Relaxed structures from a DFT study of the Si vacancy at the Si core of the 90° Shockley partial in SiC (F-43m)

They can include metastable forms and reference structures, such as a clean host or a free molecule. Learned potentials proposed many of the starting structures, and made any amorphous part.

The defect in the dipole's cell (C288Si287), relaxed in r2SCAN:
575
Lattice="15.0888 -15.1411 0.0158 16.9147 15.1411 -0.0209 0 0 12.3218" pbc="T T T"
C 8.442 -7.89 0.014
Si 20.913 -7.251 0.005
C 15.641 -5.365 0.007
C 20.928 -5.376 0.01
Si 22.701 -4.781 0.026
Si 6.619 -4.695 0.005
Si 17.429 -4.737 0.005
C 22.752 -2.894 0.026
C 27.855 -2.911 0.005
C 17.526 -2.846 0.003
Si 14 -2.201 -0.001
Si 8.376 -2.134 0.007
Si 10.825 0.497 0.034
C 16.246 2.21 -0.001
C 27.279 2.157 0
C 10.994 2.315 0.015
Si 18.058 2.841 -0.005
Si 12.775 2.888 0.011
C 18.141 4.732 0.001
C 23.546 4.677 0.026
C 7.585 4.809 0.005
C 12.844 4.755 0.013
Si 25.352 5.325 0.002
Si 9.343 5.401 -0.003
Si 14.613 5.373 0.007
Si 19.943 5.353 0.003
C 9.344 7.257 0.009
C 14.633 7.254 0.008
C 19.967 7.253 0
Si 11.107 7.862 0.024
Si 16.4 7.888 0
Si 21.759 7.886 0.003
C 16.373 9.778 -0.007
C 21.745 9.792 -0.008
Si 12.834 10.361 0.005
Si 18.141 10.413 -0.012
Si 23.541 2.753 0.063
C 11.087 9.725 0.051
Si 24.525 -2.319 0.171
C 8.035 -0.322 0.168
C 25.06 -0.495 0.605
C 26.599 -0.49 1.311
C 13.073 -12.936 1.536
Si 14.838 -12.298 1.535
C 14.751 -10.408 1.541
C 20.04 -10.359 1.53
Si 11.137 -9.808 1.547
Si 16.521 -9.775 1.539
C 11.13 -7.889 1.545
C 16.496 -7.887 1.544
C 21.776 -7.862 1.55
Si 12.93 -7.255 1.546
Si 18.268 -7.255 1.542
C 18.291 -5.37 1.545
C 7.555 -5.31 1.546
C 12.958 -5.349 1.547
Si 20.065 -4.75 1.548
Si 9.372 -4.685 1.526
Si 14.765 -4.73 1.546
C 20.141 -2.865 1.543
C 3.854 -2.809 1.544
C 9.427 -2.774 1.496
C 14.857 -2.834 1.546
Si 11.293 -2.173 1.53
Si 16.677 -2.207 1.54
Si 5.644 -2.132 1.542
C 22.161 -0.38 1.49
C 11.59 -0.277 1.541
C 16.896 -0.319 1.524
C 5.387 -0.242 1.525
Si 3.53 0.349 1.517
Si 13.42 0.347 1.538
Si 18.734 0.311 1.498
Si 30.202 0.313 1.494
C 3.285 2.23 1.518
C 13.611 2.224 1.545
C 18.94 2.198 1.528
Si 26.276 2.724 1.548
Si 20.782 2.802 1.532
Si 5.004 2.914 1.501
Si 15.401 2.851 1.542
C 15.483 4.736 1.546
C 20.839 4.706 1.541
C 26.247 4.661 1.535
Si 6.7 5.423 1.518
Si 17.266 5.368 1.542
C 22.667 7.246 1.546
C 17.29 7.26 1.54
Si 13.747 7.876 1.55
Si 19.073 7.892 1.538
C 13.72 9.754 1.548
C 19.052 9.789 1.531
Si 15.471 10.398 1.533
Si 20.835 10.433 1.529
C 15.387 12.285 1.517
Si 17.131 12.932 1.51
C 16.929 14.824 1.487
Si 23.547 -7.281 1.556
Si 7.545 -7.241 1.557
C 23.544 -5.434 1.564
Si 25.295 -4.83 1.628
Si 21.919 -2.27 1.555
Si 26.972 -2.325 1.552
Si 8.488 0.534 1.611
C 8.422 2.35 1.554
Si 10.182 2.942 1.568
C 10.211 4.79 1.554
Si 22.65 5.323 1.565
Si 11.979 5.382 1.555
C 11.988 7.246 1.562
C 25.267 -2.987 1.717
C 24.382 2.106 1.655
Si 23.915 0.233 1.868
C 2.655 -0.305 3.046
C 29.303 -0.334 2.999
Si 0.851 0.323 3.047
Si 21.325 0.269 3.019
Si 27.417 0.266 2.957
Si 14.479 12.919 3.049
C 15.732 -12.928 3.076
Si 17.481 -12.286 3.077
C 12.059 -10.424 3.084
C 17.405 -10.403 3.082
Si 13.845 -9.785 3.083
Si 19.157 -9.757 3.08
C 8.443 -7.894 3.094
C 13.826 -7.887 3.085
C 19.135 -7.885 3.086
Si 15.611 -7.258 3.085
Si 20.895 -7.261 3.087
Si 10.239 -7.244 3.088
C 15.64 -5.364 3.087
C 20.901 -5.405 3.091
C 10.259 -5.322 3.084
Si 22.668 -4.838 3.095
Si 12.074 -4.706 3.09
Si 17.428 -4.737 3.086
Si 6.659 -4.648 3.088
C 22.673 -3.013 3.091
C 27.858 -2.897 3.099
C 12.149 -2.798 3.097
C 17.519 -2.847 3.084
C 6.663 -2.672 3.082
Si 2.887 -2.197 3.07
Si 13.999 -2.194 3.092
Si 19.313 -2.223 3.08
Si 8.608 -2.135 3.06
C 9.161 -0.306 3.072
C 14.222 -0.306 3.096
C 19.521 -0.334 3.058
Si 16.057 0.325 3.078
Si 10.874 0.366 3.141
Si 6.022 0.527 3.139
C 11.012 2.245 3.092
C 16.259 2.211 3.079
C 21.646 2.155 3.096
C 27.255 2.163 3.059
C 5.82 2.372 3.067
Si 18.068 2.839 3.074
Si 29.049 2.817 3.053
Si 12.781 2.865 3.095
Si 7.557 3.008 3.065
C 12.842 4.741 3.093
C 18.149 4.733 3.079
C 23.543 4.676 3.126
C 7.572 4.842 3.068
Si 25.353 5.32 3.083
Si 9.339 5.415 3.087
Si 14.613 5.367 3.088
Si 19.95 5.355 3.081
C 14.629 7.248 3.087
C 9.34 7.266 3.089
C 19.976 7.261 3.077
Si 11.109 7.856 3.107
Si 16.397 7.885 3.081
Si 21.772 7.899 3.081
C 11.096 9.708 3.131
C 16.367 9.773 3.074
C 21.769 9.824 3.071
Si 12.833 10.364 3.094
Si 18.133 10.408 3.068
C 18.043 12.297 3.054
Si 23.53 2.754 3.184
Si 24.356 -2.342 3.269
C 23.839 -0.509 3.733
Si 8.118 0.538 4.302
C 22.293 -0.499 4.405
C 26.743 -0.378 4.542
C 13.055 -12.939 4.616
Si 14.828 -12.303 4.621
C 14.745 -10.412 4.626
C 20.032 -10.357 4.634
Si 11.156 -9.787 4.628
Si 16.516 -9.778 4.627
C 11.143 -7.88 4.627
C 16.492 -7.889 4.628
C 21.775 -7.859 4.631
Si 18.263 -7.258 4.629
Si 23.546 -7.27 4.644
Si 7.544 -7.244 4.633
Si 12.936 -7.249 4.627
C 18.285 -5.376 4.629
C 23.546 -5.417 4.648
C 7.552 -5.315 4.628
C 12.964 -5.348 4.629
Si 20.058 -4.762 4.629
Si 9.366 -4.681 4.636
Si 14.767 -4.728 4.629
C 20.127 -2.888 4.625
C 3.821 -2.834 4.609
C 9.406 -2.757 4.645
C 14.862 -2.834 4.631
Si 21.901 -2.325 4.613
Si 26.967 -2.269 4.629
Si 5.589 -2.153 4.606
Si 16.676 -2.205 4.626
C 5.189 -0.282 4.611
C 16.887 -0.317 4.624
Si 3.438 0.337 4.609
Si 18.709 0.315 4.605
Si 30.176 0.31 4.561
C 3.262 2.228 4.61
C 13.625 2.222 4.633
C 18.927 2.203 4.619
C 8.427 2.345 4.571
Si 15.408 2.848 4.625
Si 20.762 2.816 4.621
Si 26.347 2.804 4.633
Si 4.978 2.917 4.618
Si 10.186 2.92 4.622
C 15.486 4.736 4.625
C 20.831 4.716 4.626
C 26.284 4.706 4.618
C 10.212 4.781 4.62
Si 22.643 5.334 4.647
Si 6.692 5.428 4.612
Si 11.98 5.38 4.635
Si 17.268 5.365 4.621
C 11.988 7.244 4.643
C 17.288 7.255 4.619
C 22.663 7.25 4.627
Si 13.748 7.872 4.629
Si 19.07 7.884 4.617
C 13.722 9.747 4.627
C 19.042 9.778 4.608
Si 15.469 10.399 4.612
Si 20.821 10.417 4.607
C 15.382 12.289 4.596
Si 17.126 12.932 4.591
C 16.918 14.825 4.569
Si 25.304 -4.818 4.686
C 25.282 -2.967 4.74
Si 11.288 -2.156 4.666
C 11.585 -0.27 4.719
Si 13.41 0.341 4.668
C 24.56 2.141 4.739
Si 24.993 0.26 4.951
C 7.778 -0.297 5.901
Si 21.497 0.26 6.049
C 6.528 -2.821 6.149
Si 8.312 -2.142 6.1
C 19.608 -0.337 6.105
C 29.381 -0.337 6.119
Si 27.581 0.264 6.077
Si 6.038 0.35 6.128
C 5.881 2.248 6.125
C 21.678 2.156 6.138
Si 7.582 2.963 6.12
C 7.574 4.813 6.134
C 21.732 9.779 6.149
Si 18.133 10.407 6.148
C 18.043 12.297 6.135
Si 14.484 12.91 6.138
C 15.732 -12.93 6.166
Si 17.484 -12.291 6.172
C 12.062 -10.418 6.17
C 17.408 -10.403 6.17
Si 13.846 -9.781 6.169
Si 19.162 -9.753 6.177
C 8.443 -7.893 6.174
C 13.826 -7.885 6.169
C 19.143 -7.875 6.173
Si 15.611 -7.256 6.169
Si 10.24 -7.247 6.169
Si 20.908 -7.247 6.174
C 15.64 -5.363 6.17
C 20.926 -5.373 6.173
C 10.266 -5.333 6.165
Si 22.7 -4.78 6.187
Si 6.602 -4.71 6.164
Si 12.079 -4.713 6.174
Si 17.428 -4.735 6.169
C 22.752 -2.894 6.186
C 27.855 -2.911 6.166
C 12.168 -2.816 6.186
C 17.524 -2.844 6.166
Si 2.888 -2.201 6.157
Si 14.005 -2.197 6.179
Si 19.324 -2.22 6.157
C 2.659 -0.311 6.173
C 14.233 -0.312 6.2
Si 0.844 0.32 6.153
Si 16.048 0.323 6.171
C 16.253 2.21 6.169
C 27.279 2.157 6.162
C 11.056 2.346 6.165
Si 18.06 2.84 6.161
Si 23.541 2.752 6.224
Si 29.058 2.827 6.151
Si 12.805 2.9 6.171
C 18.143 4.73 6.164
C 23.546 4.676 6.187
C 12.859 4.767 6.172
Si 19.942 5.35 6.165
Si 25.353 5.323 6.162
Si 9.339 5.405 6.158
Si 14.621 5.38 6.167
C 19.963 7.247 6.16
C 9.34 7.257 6.162
C 14.635 7.258 6.168
Si 11.105 7.862 6.185
Si 16.4 7.888 6.16
Si 21.754 7.878 6.164
C 11.086 9.725 6.21
C 16.368 9.776 6.154
Si 12.833 10.361 6.166
Si 24.525 -2.319 6.331
Si 10.85 0.502 6.304
C 25.061 -0.496 6.765
Si 8.707 0.521 7.265
C 26.6 -0.49 7.472
C 9.373 -2.715 7.645
C 22.162 -0.38 7.65
C 8.452 2.348 7.61
C 13.072 -12.937 7.703
Si 14.837 -12.299 7.707
C 14.75 -10.409 7.708
C 20.054 -10.393 7.704
Si 11.136 -9.809 7.711
Si 16.519 -9.776 7.71
C 11.131 -7.891 7.71
C 16.496 -7.887 7.709
C 21.779 -7.877 7.707
Si 12.93 -7.257 7.71
Si 18.267 -7.255 7.711
Si 23.548 -7.285 7.719
Si 7.544 -7.244 7.714
C 12.961 -5.354 7.714
C 18.291 -5.37 7.709
C 23.544 -5.437 7.723
C 7.546 -5.317 7.701
Si 20.065 -4.751 7.713
Si 9.354 -4.656 7.682
Si 14.766 -4.732 7.712
C 20.142 -2.866 7.704
C 3.827 -2.829 7.699
C 14.862 -2.839 7.717
Si 21.919 -2.27 7.716
Si 26.972 -2.325 7.714
Si 5.608 -2.176 7.703
Si 16.679 -2.207 7.707
Si 11.277 -2.145 7.712
C 5.389 -0.286 7.734
C 16.905 -0.32 7.696
Si 3.539 0.333 7.714
Si 18.737 0.31 7.665
Si 30.2 0.312 7.667
C 3.303 2.218 7.69
C 13.608 2.22 7.719
C 18.941 2.197 7.694
Si 26.275 2.723 7.709
Si 15.394 2.847 7.71
Si 20.782 2.801 7.695
Si 5.043 2.866 7.689
Si 10.181 2.973 7.685
C 15.481 4.734 7.708
C 20.838 4.704 7.703
C 26.246 4.661 7.697
C 10.217 4.818 7.702
Si 22.649 5.321 7.726
Si 6.711 5.402 7.691
Si 11.983 5.393 7.711
Si 17.263 5.365 7.703
C 22.664 7.241 7.706
C 11.991 7.255 7.721
C 17.286 7.256 7.701
Si 13.749 7.879 7.71
Si 19.067 7.884 7.699
C 13.721 9.756 7.709
C 19.042 9.78 7.691
Si 15.471 10.399 7.695
Si 20.821 10.416 7.688
C 15.386 12.285 7.68
Si 17.129 12.93 7.677
C 16.925 14.822 7.673
Si 25.294 -4.831 7.789
C 11.594 -0.279 7.816
Si 13.393 0.334 7.754
C 24.382 2.105 7.816
C 25.267 -2.988 7.877
Si 23.916 0.233 8.028
C 8.454 -0.211 8.959
Si 27.414 0.265 9.12
C 15.749 -12.929 9.243
Si 17.505 -12.294 9.245
C 12.058 -10.425 9.247
C 17.414 -10.409 9.246
Si 13.843 -9.785 9.246
Si 19.173 -9.774 9.245
C 13.826 -7.889 9.248
C 19.141 -7.896 9.248
Si 15.611 -7.259 9.248
Si 10.233 -7.234 9.246
C 15.642 -5.368 9.249
C 10.248 -5.302 9.237
Si 6.636 -4.676 9.242
Si 17.428 -4.738 9.248
C 6.606 -2.755 9.228
C 17.524 -2.849 9.246
Si 2.897 -2.203 9.24
Si 19.316 -2.224 9.242
Si 8.448 -2.074 9.181
C 2.695 -0.314 9.239
C 19.528 -0.335 9.221
C 29.297 -0.334 9.165
Si 0.873 0.322 9.226
Si 16.061 0.322 9.25
Si 21.328 0.268 9.181
Si 6.373 0.409 9.229
C 16.253 2.208 9.246
C 27.253 2.162 9.222
C 5.943 2.252 9.211
C 10.957 2.279 9.236
Si 18.063 2.837 9.238
Si 29.047 2.817 9.217
Si 7.664 2.915 9.245
Si 12.739 2.864 9.244
C 18.144 4.73 9.241
C 7.595 4.799 9.21
Si 25.352 5.321 9.245
Si 9.345 5.411 9.249
Si 14.605 5.366 9.246
Si 19.945 5.351 9.243
C 14.629 7.249 9.248
C 9.343 7.267 9.249
C 19.969 7.254 9.238
Si 16.396 7.884 9.241
Si 21.764 7.889 9.242
C 16.368 9.773 9.235
C 21.753 9.803 9.229
Si 18.135 10.407 9.23
C 18.049 12.297 9.219
Si 14.479 12.919 9.212
C 8.441 -7.893 9.254
Si 20.902 -7.275 9.25
C 20.904 -5.414 9.252
Si 22.67 -4.842 9.257
Si 12.07 -4.706 9.25
C 22.674 -3.016 9.252
C 27.858 -2.897 9.261
C 12.139 -2.807 9.261
Si 13.993 -2.198 9.256
C 14.236 -0.312 9.276
Si 10.562 0.434 9.286
C 21.647 2.155 9.258
Si 23.529 2.754 9.345
C 12.834 4.744 9.25
C 23.543 4.676 9.288
Si 11.11 7.857 9.268
C 11.096 9.71 9.293
Si 12.834 10.365 9.256
Si 24.356 -2.344 9.43
C 23.839 -0.511 9.893
C 22.295 -0.5 10.566
C 26.74 -0.378 10.703
C 5.452 -0.279 10.741
Si 30.178 0.31 10.722
C 16.922 14.824 10.729
C 13.059 -12.939 10.776
Si 14.833 -12.303 10.778
C 14.747 -10.412 10.785
C 20.064 -10.392 10.78
Si 11.154 -9.784 10.787
Si 16.519 -9.779 10.783
C 11.14 -7.876 10.783
C 16.494 -7.891 10.787
C 21.786 -7.879 10.791
Si 12.935 -7.25 10.786
Si 18.265 -7.26 10.784
Si 23.551 -7.277 10.806
Si 7.542 -7.243 10.795
C 12.964 -5.352 10.785
C 18.286 -5.378 10.788
C 23.547 -5.421 10.81
C 7.545 -5.317 10.786
Si 20.06 -4.766 10.788
Si 25.304 -4.82 10.847
Si 9.345 -4.653 10.778
Si 14.768 -4.732 10.787
C 20.129 -2.891 10.785
C 3.848 -2.821 10.777
C 14.865 -2.841 10.788
C 9.357 -2.705 10.77
Si 21.902 -2.327 10.774
Si 26.966 -2.269 10.791
Si 5.639 -2.168 10.768
Si 11.236 -2.163 10.795
Si 16.68 -2.208 10.785
C 11.427 -0.269 10.806
C 16.9 -0.321 10.784
Si 3.58 0.339 10.752
Si 18.716 0.313 10.766
Si 13.363 0.35 10.787
C 3.322 2.221 10.76
C 13.584 2.224 10.788
C 18.928 2.202 10.78
C 8.452 2.372 10.767
Si 15.388 2.847 10.782
Si 20.762 2.816 10.782
Si 26.345 2.804 10.795
Si 5.064 2.867 10.756
Si 10.12 2.937 10.775
C 15.476 4.734 10.786
C 20.831 4.715 10.787
C 26.282 4.707 10.779
C 10.232 4.807 10.787
Si 22.642 5.334 10.808
Si 6.727 5.393 10.765
Si 11.978 5.39 10.793
Si 17.262 5.364 10.782
C 11.996 7.254 10.805
C 17.287 7.256 10.781
C 22.661 7.25 10.788
Si 13.751 7.877 10.79
Si 19.07 7.886 10.778
C 13.726 9.751 10.789
C 19.048 9.783 10.77
Si 15.473 10.401 10.774
Si 20.831 10.422 10.769
C 15.387 12.291 10.758
Si 17.132 12.933 10.754
C 25.282 -2.968 10.901
C 24.559 2.141 10.901
Si 24.991 0.26 11.112
Si 21.499 0.26 12.21
Si 27.579 0.264 12.236
Si 7.633 2.936 12.249
C 15.745 -12.928 12.314
Si 17.5 -12.291 12.31
C 12.062 -10.417 12.327
C 17.415 -10.403 12.319
Si 13.846 -9.781 12.326
Si 19.17 -9.755 12.311
C 13.826 -7.884 12.327
C 19.146 -7.876 12.321
Si 15.611 -7.257 12.327
Si 10.238 -7.242 12.322
C 10.261 -5.325 12.31
Si 12.077 -4.713 12.321
C 6.569 -2.797 12.318
C 12.159 -2.813 12.315
Si 2.912 -2.195 12.315
Si 19.326 -2.221 12.316
C 2.712 -0.305 12.29
C 14.216 -0.311 12.315
C 19.611 -0.338 12.266
C 29.378 -0.338 12.276
Si 0.87 0.323 12.29
Si 16.046 0.323 12.311
Si 6.247 0.406 12.273
C 21.679 2.156 12.298
C 5.916 2.265 12.313
Si 29.058 2.828 12.308
C 18.058 12.305 12.297
Si 14.484 12.91 12.298
